LaBiSb [Cmce, no. 64] by r2SCAN+rVV10 → electronic DOS at the Fermi energy 0.26 per eV per atom